First-principles data

KNaNbCl2Br4 [C2/m], 2 + 2 superlattice
functional: DFT (PBEsol)
ΔHf: -1.42 eV per atom

Sb3S2 [R-3m]
functional: SCAN+rVV10
remark: doubtful: it includes the strain energy of another functional's geometry
ΔHf: -0.09 eV per atom

LaZrMn4 [F-43m], 1 + 1 superlattice
functional: PET-OMat-S (machine-learned potential)
ΔHf: 0.09 eV per atom

MgCdGe2P4 [R3m], 2 + 2 superlattice
functional: PET-MAD-S 1.6 (machine-learned potential)
ΔHf: -0.14 eV per atom

CuPt-type PtAg
functional: RPA@r2SCAN
ΔHf: -0.06 eV per atom

Ti2CuZn3 [R-3m]
functional: hybrid DFT (HSE06)
ΔHf: -0.21 eV per atom

IrRh2Al3 [P4/mmm]
functional: DFT (LDA)
remark: doubtful: it includes the strain energy of another functional's geometry
ΔHf: -1.07 eV per atom

Mo4IrRhCo2 [P4/nmm], 2 + 2 superlattice
functional: PET-OMat-S (machine-learned potential)
ΔHf: -0.10 eV per atom